Computed values

Q: What does r2SCAN+rVV10 on rescaled r2SCAN geometries give for interstitial O in CoSi (space group P213) (under 1 bar each of H2O and H2, if no compound forms) (remark: not checked against measurements)?
A: The log₁₀ solubility of O (O/host atomic ratio) at 100 °C is -49.2, the log₁₀ solubility of O (O/host atomic ratio) at 400 °C is -28.3 and the log₁₀ solubility of O (O/host atomic ratio) at 800 °C is -18.5.

Q: What does HSE06 give for an O atom (bonded to 1 Si at 1.61 Å and 1 Hf at 2.12 Å with an angle of 126°; 0.7 Å into the amorphous SiO2 from the interface) in a stack of layer of (100)-oriented o-Hf₀.₅Zr₀.₅O₂ with an amorphous SiO₂ underlayer (remark: one small model of the interface; the alloy is an ordered stand-in)?
A: The ground-state intrinsic atomic orbital (IAO) charge on the oxygen atom is -0.90 e.

Task: estimate the RPBE on rescaled rev-vdW-DF2 geometries result for one copper atom incorporated on the silicon sublattice of ScSi at 2.1 Å below the scandium-terminated (010) face (axes c < a < b) (remark: the same calculation in rev-vdW-DF2 missed its lab check on pure metals; run without spin, though it may be magnetic; reference state: run without spin, though it may be magnetic).
Answer: energy change on moving the impurity to this site from an equivalent site 5.4 Å below the surface -0.16 eV

Q: What does DD-RSH-CAM give for an Y-for-In substitution in InN (remark: this method missed its lab check)?
A: The only stable charge state q is 0.00 e.

Task: estimate the scalar-relativistic MP2 result for an isolated B⁰–Au⁰ atom pair (lowest state found, E(AB) − E(A) − E(B)) (remark: not checked against measurements).
Answer: interaction energy at a separation of 0.2 Å 6267.4 eV, interaction energy at a separation of 0.25 Å 3861.8 eV, interaction energy at a separation of 0.3 Å 2538.6 eV, interaction energy at a separation of 0.35 Å 1722.9 eV, interaction energy at a separation of 0.4 Å 1200.3 eV and interaction energy at a separation of 0.45 Å 860.0 eV

Q: What does r2SCAN give for a B interstitial defect in normal spinel MgAl₂O₄ (remark: the spin is unsure; a lower state may be missing)?
A: The number of unpaired electrons (q = +3) is 0.0, the number of unpaired electrons (q = +1) is 0.0, the number of unpaired electrons (q = 0) is 1, the number of unpaired electrons (q = -1) is 2, the number of unpaired electrons (q = -2) is 1 and the B local moment for q = 0 (PAW sphere) is 0.33 μ_B.

Q: What does HSE06 on r2SCAN+rVV10 geometries give for layered hexagonal (held flat) Al0.67Sc0.33N with B on 16.7% of the cation sites (clamped to the wurtzite phase's (0001) plane at +3% biaxial strain, one quasi-random Al24Sc16B8N48 cell) (remark: not checked against measurements)?
A: The highest occupied level with respect to that of the wurtzite film, using the anions for alignment is 0.50 eV and the E_CBM − E_CBM(wurtzite film), aligned at the anions is -0.05 eV.

Q: What does r2SCAN with HSE06 band edges give for Zn on Al's site in InAl7N8 (space group Cm) (an ordered alloy, on the 4b site with 4 N neighbours at a mean 1.90 Å, with chemical potentials relative to the elements of -0.03 eV for Zn and -3.06 eV for Al) (remark: the defect may not keep this charge in a larger cell; not checked against measurements)?
A: The formation energy (charge +1, Fermi level at VBM) is 2.37 eV.

Task: estimate the ωB97M-V//ωB97X-D3(BJ) result for dissociative ionization of gaseous Si(SiH₃)₂ to Si(SiH₃)⁺ + SiH₃ + 2e⁻ by electron impact (remark: not checked against measurements).
Answer: thermodynamic threshold (T = 0 K) 10.22 eV

Q: What does r2SCAN give for GaAs:Zn (F-43m, N_Zn = 3.4×10²⁰ cm⁻³, 1.56% of Ga sites) (periodic dopants in charge state q = 0, undoped lattice parameters from r2SCAN, w/o SOC) (remark: not checked against measurements)?
A: The CBM-referenced L-valley energy of the dopant-free host is 0.410 eV and the dopant-induced change in the L-valley offset from the conduction band edge is -0.003 eV.

Q: What does PBEsol ΔSCF on r2SCAN+rVV10 geometries give for an N atom (in C2H6N; bonded to 2 C, and to Ga of the surface) of reacted ZrCp(NMe2)3 (split into C9H17N2Zr (on O and Zn) and C2H6N (on Ga)) on clean a-InGaZnO₄ slab (areal coverage of 0.86 per square nanometer) (remark: its lab check passed, but had no case like this; one small patch, and a learned potential made the glass; other products may be lower)?
A: The BE(N 1s) relative to E_vac of the surface prior to adsorption (single-line experimental calibration) is 403.88 eV.

Q: What does r2SCAN+rVV10 give for the reaction O-H* + Mo(PhEt)2 → O-Mo(PhEt)(PhEt·H)* (Mo(PhEt)2 = bis(ethylbenzene)molybdenum) at a full inhibitor layer of acetic acid (bound by AcOH + OH* → C2H3O2* + H2O; 3.4 per nm²) on a-SiO₂ with an OH site density of 4.1 sites/nm² (supercell area of 1.45 nm²) (remark: not checked against measurements; a spectator ligand has slipped on or left its metal; one patch of a glass that a learned potential made; the slab has a lower form)?
A: The apparent activation energy relative to the separated reactants is 1.28 eV, the barrier height measured from the adsorbed state is 1.99 eV, the shift of the transition-state energy by the inhibitor, inhibited less uninhibited surface, each at its best site is 1.38 eV and the energy of the adsorbed products relative to the separated reactants is 1.20 eV.

Task: estimate the HSE06 result for an O interstitial defect neighboring a Ge-for-Si substitution in beta-Si₃N₄ (charge -1, spin 1/2, about C1 symmetry, nucleus: O with 1 Si at 1.76 Å, part of the defect and with the most spin) (remark: this charge is never the stable one).
Answer: ¹⁷O A_iso -42.9 MHz, anisotropic ¹⁷O hyperfine coupling constant b (A∥ = a + 2b) -119 MHz, ¹⁷O nuclear quadrupole coupling e²Qq/h -12.0 MHz, asymmetry of the EFG tensor 0.47, Voronoi spin population of the atom 0.752 electrons and l = 0 projected spin population in the atom's PAW sphere 0.011 electrons

Task: estimate the transition-state theory on optB88-vdW//r2SCAN+rVV10 result for TaCl5 adsorbed on a full inhibitor layer of butanethiol (bound by BuSH → C4H9* + S* + ½ H2; 2.7 per nm²) on clean (110) facet of W (1.48 nm² supercell, gas pressure 10 Pa) (remark: not checked against measurements; it binds more strongly between the inhibitors; rates may be too high at low temperature; with estimated vibrations).
Answer: log10 of the fractional coverage of physisorbed or chemisorbed intact molecules in equilibrium with the gas at 400 °C, not counting reactions -6.4

Task: estimate the harmonic transition-state theory on optB88-vdW//rev-vdW-DF2 result for nitrogen transfer to the surface (HCN* → CH* + N*) on tetragonal MoSi₂(112) with Si termination and an initial Si adatom density of 16.9 nm⁻² (A = 1.24 nm²) (remark: the same calculation in rev-vdW-DF2 missed its lab check on clean surfaces' barriers; the layer has a lower arrangement that the search missed; the barrier may be too high, as the path starts above the reactants' lowest state; the surface itself rearranges; counts from the reactant's rearranged layer; the top may be too high, as its layer is in a higher form than the reactant's).
Answer: log10 of the reaction probability per incident gas molecule at 300 °C 0.0

Task: estimate the LAK on r2SCAN geometries result for an O atom (bonded to 1 In and 3 Zn; 3.85 Å from the defect) at an O vacancy (charge +2; the missing O was bonded to 1 In and 3 Zn; nearest metals Zn at 2.2 Å, In at 2.4 Å, Zn at 2.8 Å, Ga at 3.0 Å and Zn at 3.0 Å) in amorphous In-Ga-Zn oxide (In:Ga:Zn = 1:3:6) (remark: such values missed their lab check; a learned potential made the glass).
Answer: ¹⁷O quadrupolar coupling constant C_Q -1.82 MHz

Task: estimate the ωB97M-V//ωB97X-D3(BJ) result for the gas-phase protolysis Ru(CH3)Cp(CO)2 + HI → RuCpI(CO)2 + CH4 (remark: this method missed its lab check on transition metals' reaction enthalpies).
Answer: ΔH_rxn at 298 K -150.4 kJ mol⁻¹, molar Gibbs energy change on reaction at 100 °C and a pressure of 1 bar -147.6 kJ mol⁻¹, molar Gibbs energy change on reaction at 200 °C and a pressure of 1 bar -146.2 kJ mol⁻¹, molar Gibbs energy change on reaction at 300 °C and a pressure of 1 bar -144.6 kJ mol⁻¹ and molar Gibbs energy change on reaction at 400 °C and a pressure of 1 bar -142.8 kJ mol⁻¹

Q: What does optB88-vdW on rev-vdW-DF2 geometries give for an ordered monolayer of the phosphonic acid C8H19O3P (R-PO(OH)2 → RPO3H* + ½ H2, R = octyl) on clean Co(0001) single-crystal surface (molecules packed at 4.76 per nm², 1 to a cell) (remark: not checked against measurements; uncertain by about 0.2 μB)?
A: The FM slab spin moment difference, coated minus uncoated is 0.0 μB per molecule.

Q: What does LAK on r2SCAN geometries give for an O atom (bonded to 3 Ga; 2.69 Å from the defect) at an O vacancy (charge 0; the missing O was bonded to 3 Ga; nearest metals Ga at 1.5 Å, Ga at 1.8 Å, Ga at 2.1 Å, Ga at 3.2 Å and Ga at 3.5 Å) in non-crystalline In-Ga oxide of metal composition In:Ga = 1:5 (remark: such values missed their lab check; a learned potential made the glass)?
A: The ¹⁷O quadrupolar coupling constant C_Q is 4.66 MHz.

Q: What does scalar-relativistic r2SCAN give for a single gas-phase pair of neutral Kr atoms (lowest state identified, spin-unrestricted SCF)?
A: The number of unpaired electrons (n_α − n_β) at r = 0.8 Å is 2, the number of unpaired electrons (n_α − n_β) at r = 0.9 Å is 2, the number of unpaired electrons (n_α − n_β) at r = 1 Å is 2, the number of unpaired electrons (n_α − n_β) at r = 1.1 Å is 2, the number of unpaired electrons (n_α − n_β) at r = 1.2 Å is 2 and the number of unpaired electrons (n_α − n_β) at r = 1.3 Å is 0.00.

Q: What does HSE06 give for a P-for-Cu substitution in Cu₂O (space group Pn3̄m)?
A: The nearest-neighbour P–O distance, charge state +1 is 1.59 angstrom, the phosphorus displacement from the lattice site in the +1 charge state is 0.83 angstrom, the nearest-neighbour P–O distance, charge state -1 is 1.55 angstrom, the phosphorus displacement from the lattice site in the -1 charge state is 0.93 angstrom, the nearest-neighbour P–O distance, charge state -2 is 1.58 angstrom and the phosphorus displacement from the lattice site in the -2 charge state is 1.03 angstrom.

Q: What does r2SCAN+rVV10//rev-vdW-DF2 give for adsorbed SiI₂OC(CH₃)(CHC(CH₃)(O)) on PtSi(011) (Si termination, lattice parameters b < a < c) (remark: the same calculation in rev-vdW-DF2 missed its lab check)?
A: The E_f vs. CH₄(g), H₂O(g), SiH₄(g), HI(g) and H₂(g) is 0.38 eV.

Task: estimate the CCSD(T)//ωB97X-D3(BJ) result for gaseous MoF3Cl2 (name: dichlorotrifluoromolybdenum) (remark: not checked against measurements; a large triples correction).
Answer: IP_vert 9.81 eV

Task: estimate the r2SCAN with half a core hole result for an O atom (neighbours Zn at 1.98 Å (which has 4 O), Zn at 1.98 Å (4 O), Zn at 2.00 Å (4 O), In at 2.16 Å (6 O)) in amorphous In-Ga-Zn oxide (In:Ga:Zn = 5:1:3) (defect-free, quenched sample 1, 1 eV broadening, energy scale calibrated to ZnO's measured peak) (remark: not checked against measurements; a learned potential made the glass).
Answer: O K-edge XAS peak cross-section (1st of 2 peaks) 0.75 Mb and O K-edge XANES peak height (absolute cross section, 2nd of 2 peaks) 1.18 Mb

Q: What does ωB97M-V/SMD//B3LYP-D4 with no outer waters give for the binding of HF to [BF(OH)₂] in water to give [BF₂(OH)(H₂O)] (remark: not checked against measurements, and ωB97M-V/SMD's mean absolute error on binding constants is 8.1 log units)?
A: The common logarithm of the reaction equilibrium constant at 25 °C is 2.2 and the standard reaction free energy ΔG° at 25 °C is -12.6 kJ mol⁻¹.

Task: estimate the HSE06 result for CaGa (space group Cmcm) (r2SCAN cell and atomic positions, with b > c > a) (remark: the lattice has imaginary phonons at 295 K in one or more functionals).
Answer: specific Sharvin conductance, (111) plane 0.475 ×10¹⁵ S/m²

Q: What does a collision-limit estimate on ωB97M-V//PBE0-D3(BJ) give for the gas-phase reaction PbH2 → PbH + H (remark: not checked against measurements; spin-orbit coupling is treated only roughly)?
A: The log10(k∞,max/s⁻¹) at 200 °C is -7.4, the log10(k∞,max/s⁻¹) at 300 °C is -3.4 and the log10(k∞,max/s⁻¹) at 400 °C is -0.5.

Q: What does scalar-relativistic LDA give for an isolated Cu⁰–Pb⁰ atom pair (lowest state identified, spin-unrestricted SCF) (remark: unlike r2SCAN's)?
A: The number of unpaired electrons (n_α − n_β) at r = 1.5 Å is 1.

Task: estimate the ωB97M-V//ωB97X-D3(BJ) result for the dissociative (e,2e) reaction of gas-phase POI₂ leading to neutral PI₂ and the O⁺ ion (remark: not checked against measurements).
Answer: thermodynamic threshold (T = 0 K) 18.63 eV

Q: What does PBEsol on HSE06 geometries give for an O vacancy with added H (charge +3; 4.6 Å into the β-Ga2O3 from the interface; nearest its centre are H at 0.0 Å, O at 1.1 Å and O at 1.4 Å) in a stack of amorphous Al₂O₃ film on a β-Ga₂O₃(2̄01) substrate (remark: atoms' shifts narrowly missed their lab check; one small model of the interface; the glass has partly ordered; includes a wider rearrangement of the stack; atoms move off their sites; the passivant doesn't stay bonded at the defect)?
A: The initial-state contribution to the defect-induced Ga 2p binding-energy shift of an atom 2.6 Å from the defect's center is 0.63 eV, the defect-induced O 1s core-level binding energy shift (initial-state approximation, single atom at 2.6 Å from the defect centre, lower-valued of 2 groups there) is 0.51 eV, the mean initial-state O 1s core-level shift (CLS) in binding energy due to the defect for 2 atoms at 2.6 Å from its centre (higher in value of 2 inequivalent sets there) is 0.67 eV, the change in O 1s binding energy on introducing the defect (initial-state model, 2-atom average at 3.3 Å from the defect centre) is 0.52 eV and the change in O 1s binding energy on introducing the defect (initial-state model, 2-atom average at 3.4 Å from the defect centre) is 0.45 eV.

Q: What does scalar-relativistic PBE0 give for an isolated Se⁰–Pb⁰ atom pair (energies in the center-of-mass system, classical scattering by the repulsive branch of the lowest state identified) (remark: not checked against measurements)?
A: The transport cross-section σ_tr at E = 100 eV is 5.15 Å², the transport cross-section σ_tr at E = 300 eV is 3.34 Å², the transport cross-section σ_tr at E = 1000 eV is 1.91 Å² and the transport cross-section σ_tr at E = 3000 eV is 1.05 Å².

Task: estimate the HSE06 (relaxed in HSE06) result for an interstitial N2 molecule in amorphous In-Ga-Zn oxide (In:Ga:Zn = 1:1:2) (at a site beside a void where it rests at charge 0 as an N2 molecule, with N bonded to no metal, and N bonded to In at 2.57 Å, Fermi level at the conduction band minimum, against N2 gas) (remark: a learned potential made the glass; not checked against measurements; without dispersion; one site in one model).
Answer: E_form, charge state 0 1.24 eV